α-quartz germania, nitrogen-hydrogen pair (N_O–H_i), charge +1, spin 1/2, about C1 symmetry, nucleus: Ge with 3 O at 1.71 to 1.73 Å and 1 N at 1.91 Å, 1.91 Å from the atom with the most spin, mean of 2 alike by r²SCAN on HSE06 geometries (remark: the isotropic part lacks core polarization) => isotropic ⁷³Ge hyperfine constant 12.7 MHz, b(⁷³Ge) (hyperfine tensor with A∥ = a + 2b) 0.66 MHz
germanium-I, titanium interstitial (Ti_i), at the measured lattice, charge +1, spin 3/2, about Td symmetry, nucleus: Ge with 4 Ge at 2.45 Å, 6.19 Å from the atom with the most spin, mean of 12 alike by r²SCAN on HSE06 geometries (remark: the isotropic part lacks core polarization) => isotropic ⁷³Ge hyperfine constant -1.59 MHz, b(⁷³Ge) (hyperfine tensor with A∥ = a + 2b) -0.05 MHz
zinc-blende SiGe [F-43m], vanadium interstitial, an ordered alloy, charge +1, spin 2, about Td symmetry, nucleus: Ge with 4 Si at 2.38 to 2.40 Å, 4.89 Å from the atom with the most spin, mean of 4 alike by HSE06 hybrid DFT (remark: the ground state is unsure; a mean over unlike nuclei or directions; the isotropic part lacks core polarization) => isotropic ⁷³Ge hyperfine constant -3.16 MHz, b(⁷³Ge) (hyperfine tensor with A∥ = a + 2b) -0.10 MHz